Computed values

formula, case, functional, remark, "binding energy versus interstitial H 3.5 Å into amorphous SiO2, positive if bound, p-type limit with E_F at the a-La2O3 VBM [eV]"
V_O + H near the interface of a-La2O3 on a-SiO2, 0.3 angstroms inside the SiO2 (amorphous) from interface 1, r2SCAN meta-GGA, one site in one model; the passivant doesn't stay bonded at the defect; includes a wider rearrangement of the stack; an unsure charge correction; its depth differs with its charge; not checked against measurements, -0.36